Calculated properties

We ran r²SCAN+rVV10 with HSE06 band edges on the Ru_Bi defect in rhombohedral bismuth telluride (dopant-favourable growth limit, (Δμ_Ru, Δμ_Bi) = (-0.34, 0) eV with respect to the elements) (remark: not checked against measurements) and found that its formation energy with Fermi level at valence band top (charge +1) is 1.67 eV, its formation energy with Fermi level at valence band top (charge 0) is 1.80 eV, its formation energy with Fermi level at valence band top (charge -1) is 2.16 eV, its formation energy with Fermi level at valence band top (charge -3) is 4.31 eV and its formation energy with Fermi level in mid gap is 1.74 eV.

We ran r²SCAN with HSE06 band edges on Bi on Al's site in rhombohedral LaAlO3 (space group R-3c) (in the growth that favours it most, with chemical potentials relative to the elements of 0 eV for Bi and -5.39 eV for Al) (remark: not checked against measurements) and found that its formation energy with Fermi level at valence band top (charge +2) is -1.07 eV, its formation energy with Fermi level at valence band top (charge +1) is 1.81 eV, its formation energy with Fermi level at valence band top (charge 0) is 4.70 eV and its formation energy with Fermi level in mid gap is 4.25 eV.

When Cd on Zn's site in MgZn3Se4 (space group P-43m) (an ordered alloy, in the growth that favours it most, with chemical potentials relative to the elements of -1.49 eV for Cd and -1.67 eV for Zn) is calculated with r²SCAN with HSE06 band edges (remark: not checked against measurements), the formation energy with Fermi level at valence band top (charge 0) is 0.04 eV and the formation energy with Fermi level in mid gap is 0.04 eV.

When the Ag_Al defect in cubic Al3GaP4 (space group P-43m, cubic) (ordered alloy, under the most favorable growth conditions for the defect, Δμ_Ag = 0 eV and Δμ_Al = -1.42 eV relative to the elemental phases) is calculated with r²SCAN with HSE06 band edges + a polaron self-interaction correction (remark: not checked against measurements), the formation energy with Fermi level at valence band top (charge -1) is 3.08 eV and the formation energy with Fermi level in mid gap is 1.93 eV.

When the Ba_Bi defect in rhombohedral bismuth selenide (dopant-favourable growth limit, (Δμ_Ba, Δμ_Bi) = (-5.07, -1.09) eV with respect to the elements) is calculated with r²SCAN+rVV10 with HSE06 band edges + a hydrogenic model with r²SCAN's band mass (remark: not checked against measurements), the formation energy with Fermi level at valence band top (charge 0) is 1.35 eV.

We ran r²SCAN+rVV10 with HSE06 band edges on the Ir_As defect in monoclinic arsenic triselenide (space group C2/m, monoclinic) (at the 4i position with 6 Se nearest neighbours, average bond length 2.68 Å, under the growth conditions giving the lowest formation energy, Δμ(Ir) = -1.58 eV, Δμ(As) = -0.31 eV vs. the elemental references) (remark: not checked against measurements) and found that its formation energy with Fermi level at valence band top (charge 0) is 0.63 eV and its formation energy with Fermi level in mid gap is 0.63 eV.

We ran r²SCAN+rVV10 with HSE06 band edges on the Ti_i defect in 1T-hafnium disulfide (optimal growth conditions for doping, Ti at -1.56 eV on a chemical-potential scale where the pure element is 0) (remark: a lower state may be missing; not checked against measurements) and found that its formation energy with Fermi level at valence band top (charge +3) is -3.61 eV, its formation energy with Fermi level at valence band top (charge +2) is -2.71 eV, its formation energy with Fermi level at valence band top (charge +1) is -1.24 eV and its formation energy with Fermi level in mid gap is -0.86 eV.

We ran r²SCAN with HSE06 band edges on an Au dopant on a Te site in alpha-TeO₂ (space group P4₁2₁2) (in the growth that favours it most, with chemical potentials relative to the elements of 0 eV for Au and -0.97 eV for Te) (remark: not checked against measurements) and found that its formation energy with Fermi level at valence band top (charge +1) is 2.39 eV, its formation energy with Fermi level at valence band top (charge 0) is 3.55 eV, its formation energy with Fermi level at valence band top (charge -1) is 4.53 eV, its formation energy with Fermi level at valence band top (charge -2) is 6.84 eV, its formation energy with Fermi level at valence band top (charge -3) is 9.50 eV and its formation energy with Fermi level at valence band top (charge -4) is 13.40 eV.

We ran r²SCAN+rVV10 with HSE06 band edges on interstitial Al in α-MoO3 (space group Pnma) (in the growth that favours it most, with chemical potentials relative to the elements of -6.17 eV for Al) (remark: a lower state may be missing; not checked against measurements) and found that its formation energy with Fermi level at valence band top (charge +3) is -5.42 eV and its formation energy with Fermi level at valence band top (charge +1) is -1.36 eV.

We ran DFT-HSE06 on Ce on Si's site in β-Si3N4 (space group P63/m) (with the pure elements as reservoirs) (remark: a hybrid suits this metal reservoir poorly; not checked against measurements) and found that its formation energy with Fermi level at valence band top (charge -2) is 10.84 eV.

We ran DFT-HSE06 on the Pt_Ga defect in tetragonal AlGaSb2 (space group P-4m2, tetragonal) (ordered structure, atoms exchanged with the bulk elements) (remark: a lower state may be missing; a hybrid suits this metal reservoir poorly; not checked against measurements) and found that its formation energy with Fermi level at valence band top (charge +1) is 1.26 eV and its formation energy with Fermi level at valence band top (charge 0) is 1.38 eV.

When the Pd_i defect in monoclinic Al7GaN8 (space group Cm, monoclinic) (ordered structure, atoms exchanged with the bulk elements) is calculated with DFT-HSE06 (remark: a lower state may be missing; a hybrid suits this metal reservoir poorly; not checked against measurements), the formation energy with Fermi level at valence band top (charge +3) is 3.11 eV, the formation energy with Fermi level at valence band top (charge +2) is 3.36 eV, the formation energy with Fermi level at valence band top (charge +1) is 4.71 eV, the formation energy with Fermi level at valence band top (charge -1) is 11.32 eV and the formation energy with Fermi level at valence band top (charge -2) is 16.13 eV.

We ran r²SCAN+rVV10 with HSE06 band edges on the Pt_i defect in triclinic Ge4S3Se (space group P-1, triclinic) (atomically ordered alloy, growth limit most favourable to defect formation, platinum chemical potential of -1.48 eV measured from the element) (remark: a lower state may be missing; not converged with the cell's size; not checked against measurements) and found that its formation energy with Fermi level at valence band top (charge +3) is 1.47 eV.

We ran r²SCAN+rVV10 with HSE06 band edges on the Se_Te defect in cadmium telluride (dopant-favourable growth limit, (Δμ_Se, Δμ_Te) = (-0.42, 0) eV with respect to the elements) (remark: not checked against measurements) and found that its formation energy with Fermi level at valence band top (charge 0) is 0.09 eV and its formation energy with Fermi level in mid gap is 0.09 eV.

When vanadium (V, which isn't a vacancy) on Al's site in YAG (Y3Al5O12) (space group Ia-3d) (on the 16a site with 6 O neighbours at a mean 1.92 Å, in the growth that favours it most, with chemical potentials relative to the elements of -1.22 eV for V and -2.93 eV for Al) is calculated with r²SCAN with HSE06 band edges (remark: not checked against measurements), the formation energy with Fermi level at valence band top (charge +2) is -5.04 eV, the formation energy with Fermi level at valence band top (charge +1) is -3.15 eV, the formation energy with Fermi level at valence band top (charge 0) is 0.04 eV, the formation energy with Fermi level at valence band top (charge -1) is 5.06 eV, the formation energy with Fermi level at valence band top (charge -2) is 11.64 eV and the formation energy with Fermi level in mid gap is -0.03 eV.